an O vacancy with added N near the interface of monoclinic HfO2(001) on amorphous SiO2, 5.9 Å into the monoclinic HfO2 from interface 1; TASK (remark: one site in one model; one charge is only metastable; a nearby site is lower; a lower state of another sort isn't counted; the same calculation in HSE06 missed its lab check); CTL (+5/+4) relative to the m-HfO2 VBM -0.03 eV